Crystal, Symmetry, System, Functional, Remark, Result
trigonal Rb2CuNiCl6, "P-3m1, no. 164", -, LDA, doubtful, formation energy -1.40 eV per atom
monoclinic TaCu, "P21/m, no. 11", -, PET-OMat-S (machine-learned potential), without LO-TO splitting, highest optical phonon frequency at Γ 239 cm-1
hexagonal ordered Ba0.5Sr0.5O, "P-6m2, no. 187", -2% axial strain in the [11-20] direction, PBEsol, -, c-axis lattice parameter 6.379 angstrom; density 5.908 g/cm3; average nearest-neighbor distance 2.593 angstrom; shortest O–neighbor distance in the first coordination shell 2.570 angstrom; d_max from O to its first coordination shell 2.692 angstrom; strain averaged over the two transverse directions 0.567 %
orthorhombic MoCo5PtAl, "Amm2, no. 38", -, SOGGA, doubtful: it includes the strain energy of another functional's geometry, formation energy -0.16 eV per atom